With HSE06 on r2SCAN+rVV10 geometries, we obtain for HfO₂ in the tetragonal P42/nmc structure with Al replacing 6.25% of the cations, charge-balanced by vacancies on 1.56% of the O sites (unstressed, disorder represented by a single Hf₃₀Al₂O₆₃ quasirandom cell) (remark: not checked against measurements; the tetragonal cell is distorted, and is tetragonal only on average) a calculated band gap (counting any defect levels) of 5.9 eV. Calculations on polar orthorhombic (Pca21) Hf0.5Zr0.5O2 with Lu on 6.25% of the cation sites and Ta on 6.25% of the cation sites (stress-free, one quasi-random Hf14Zr14Lu2Ta2O64 cell) with hybrid DFT (HSE06) (remark: not checked against measurements) yield a calculated band gap (counting any defect levels) of 5.4 eV. Calculations on perovskite CaTiO3 with 3 Zr for Ti in 8 formula units (one quasi-random cell, stress-free, space group P1) with HSE06 on r2SCAN+rVV10 geometries (remark: not checked against measurements) yield a calculated band gap of 4.2 eV. With HSE06 on r2SCAN+rVV10 geometries, we obtain for Pca2₁ Hf₀.₅Zr₀.₅O₂ with 18.8% Gd on cation sites, compensated by vacancies on 4.69% of O sites (unstressed, disorder represented by a single Hf₁₃Zr₁₃Gd₆O₆₁ quasirandom cell) (remark: not checked against measurements; the polar phase is strongly distorted; a more distorted form of the stress-free polar phase is lower; 4f levels left out) a calculated band gap (counting any defect levels) of 5.3 eV. With DFT (r2SCAN), we obtain for AlN, layered hexagonal, buckling suppressed by constraint, cation-site dopants Mg (16.7%) and Ta (8.33%) (wz (0001) in-plane lattice, ε∥ = +1%, 1 SQS, Al₃₆Mg₈Ta₄N₄₈) (remark: the same calculation in HSE06 missed its lab check) a calculated band gap (counting any defect levels) of 0.8 eV. Calculations on a (001) superlattice of rutile TiO2 and ZrO2 (5 and 1 cation planes in turn, stress-free, space group Cmcm) with DFT (LDA) (remark: not checked against measurements; the rutile cell can't hold a distortion that may lower it) yield a calculated band gap of 2.0 eV. With HSE06 on r2SCAN+rVV10 geometries, we obtain for antipolar Pbca-Hf₀.₅Zr₀.₅O₂ with 6.25% of the host cations replaced by lanthanum and 1.56% of the oxygen sites left vacant to compensate (polar-phase (111) in-plane lattice, ε∥ = +2%, this phase in its lowest-energy epitaxial orientation, single quasirandom Hf₁₅Zr₁₅La₂O₆₃ supercell) (remark: not checked against measurements) a calculated band gap (counting any defect levels) of 5.3 eV. With hybrid DFT (HSE06), we obtain for polar orthorhombic Hf₀.₅Zr₀.₅O₂ (Pca2₁) with N on 6.25% of anion sites, charge-compensated by vacancies on 3.12% of O sites (unstressed, disorder represented by a single Hf₁₆Zr₁₆O₅₈N₄ quasirandom cell) (remark: not checked against measurements) a calculated band gap (counting any defect levels) of 4.7 eV. Calculations on wurtzite GaN containing 8.33 at.% gadolinium relative to total cations (unstressed, disorder represented by a single Ga₄₄Gd₄N₄₈ quasirandom cell) with HSE06 on r2SCAN+rVV10 geometries (remark: this method missed its lab check; 4f levels left out) yield a calculated band gap (counting any defect levels) of 3.2 eV. With HSE06 on r2SCAN+rVV10 geometries, we obtain for cubic zinc-blende GaN with 8.33% of the cations substituted by Li and 8.33% by Nb (unstressed, disorder represented by a single Ga₄₀Li₄Nb₄N₄₈ quasirandom cell) (remark: this method missed its lab check) a calculated band gap (counting any defect levels) of 1.7 eV. Calculations on polar orthorhombic (Pca21) Hf0.5Zr0.5O2 with Al on 6.25% of the cation sites, compensating vacancies on 1.56% of the O sites and uncompensated vacancies on 3.12% of the O sites (stress-free, one quasi-random Hf15Zr15Al2O61 cell) with hybrid DFT (HSE06) (remark: not checked against measurements) yield a calculated band gap (counting any defect levels) of 2.2 eV. With HSE06 on r2SCAN+rVV10 geometries, we obtain for monolayer Ga₂S₃ in the α-In₂Se₃ structure (biaxial strain of -4%, optimized from a polar starting geometry, lower metal four-coordinate and upper metal six-coordinate) (remark: not checked against measurements) a calculated band gap of 2.5 eV. With HSE06 on r2SCAN+rVV10 geometries, we obtain for ZrO₂ in the tetragonal P42/nmc structure with Ca replacing 3.12% of the cations, charge-balanced by vacancies on 1.56% of the O sites (polar-phase (111) in-plane lattice, ε∥ = 0%, this phase in its lowest-energy epitaxial orientation, single quasirandom Zr₃₁CaO₆₃ supercell) (remark: not checked against measurements) a calculated band gap (counting any defect levels) of 5.5 eV. Calculations on the 180° wall between polar domains on the (11-20) plane of wurtzite AlN (armchair domain wall between opposite polarities, +5% biaxial strain transverse to the polar axis) with r2SCAN+rVV10 (remark: not checked against measurements; small changes of the gap are unreliable) yield a calculated band gap (of a single domain, on the supercell's k-mesh) of 3.9 eV, a calculated band gap (with the walls, on the supercell's k-mesh) of 3.8 eV, a valence band edge relative to a single domain's of 0.07 eV and a conduction band edge relative to a single domain's of -0.03 eV. With hybrid DFT (HSE06), we obtain for Hf₀.₅Zr₀.₅O₂ in the tetragonal P42/nmc structure with Mn replacing 9.38% of the cations, charge-balanced by vacancies on 4.69% of the O sites (unstressed, disorder represented by a single Zr₁₅Hf₁₄Mn₃O₆₁ quasirandom cell) (remark: not checked against measurements; the tetragonal cell is distorted, and is tetragonal only on average) a calculated band gap (counting any defect levels) of 4.0 eV. With HSE06 on r2SCAN+rVV10 geometries, we obtain for Pca2₁ ZrO₂ with 3.12% Be on cation sites, compensated by vacancies on 1.56% of O sites ((001) film, +2% biaxial strain, one Zr₃₁BeO₆₃ SQS) (remark: not checked against measurements) a calculated band gap (counting any defect levels) of 5.2 eV. Calculations on non-polar orthorhombic (Pbcn) HfO2 with Sr on 6.25% of the cation sites and compensating vacancies on 3.12% of the O sites, with the dopants filling adjacent cation planes in turn, normal to the polar phase's b axis (Hf₃₀Sr₂O₆₂ supercell, zero stress) with HSE06 on r2SCAN+rVV10 geometries (remark: not checked against measurements) yield a calculated band gap (counting any defect levels) of 5.2 eV. Calculations on (Ga,Ta)-codoped Hf₀.₅Zr₀.₅O₂ in the non-polar Pbcn phase, with Ga on 3.12% and Ta on 3.12% of cation sites (unstressed, disorder represented by a single Hf₁₅Zr₁₅GaTaO₆₄ quasirandom cell) with HSE06 on r2SCAN+rVV10 geometries (remark: not checked against measurements) yield a calculated band gap (counting any defect levels) of 5.8 eV. With DFT (r2SCAN), we obtain for tetragonal (P42/nmc) HfO2 with Er on 18.8% of the cation sites and compensating vacancies on 4.69% of the O sites (stress-free, one quasi-random Hf26Er6O61 cell) (remark: not checked against measurements; the tetragonal cell is distorted, and is tetragonal only on average; nearer to cubic than to tetragonal; 4f levels left out) a calculated band gap (counting any defect levels) of 4.7 eV. Calculations on perovskite-type SrHfO₃ incorporating 1 Al on the Hf sublattice and 1 H in the interstices per 8 formula units (most favorable arrangement found, P1 symmetry, no external stress) with r2SCAN+rVV10 (remark: not checked against measurements) yield a calculated band gap of 4.7 eV. Calculations on wurtzite AlN with B on 16.7% of the cation sites ((0001) film at +3% biaxial strain, one quasi-random Al40B8N48 cell, uniform polarization reversal through the layered hexagonal structure) with HSE06 on r2SCAN+rVV10 geometries yield a calculated band gap (at the transition state) of 4.3 eV. Calculations on P21/c-phase Hf₀.₅Zr₀.₅O₂ with 6.25% of cation sites Gd, 3.12% of cation sites Ti and 1.56% of O sites vacant to compensate charge (unstressed, disorder represented by a single Zr₁₅Hf₁₄Gd₂TiO₆₃ quasirandom cell) with DFT (LDA) (remark: not checked against measurements; 4f levels left out) yield a calculated band gap (counting any defect levels) of 2.7 eV. With HSE06 on r2SCAN+rVV10 geometries, we obtain for wurtzite GaN containing 33.3 at.% dysprosium relative to total cations (unstressed, disorder represented by a single Ga₃₂Dy₁₆N₄₈ quasirandom cell) (remark: this method missed its lab check; 4f levels left out) a calculated band gap (counting any defect levels) of 3.0 eV. Calculations on zincblende AlN with 4.17% Gd cation substitution (unstressed, disorder represented by a single Al₄₆Gd₂N₄₈ quasirandom cell) with DFT-PBEsol (remark: the same calculation in HSE06 missed its lab check; 4f levels left out) yield a calculated band gap (counting any defect levels) of 3.0 eV.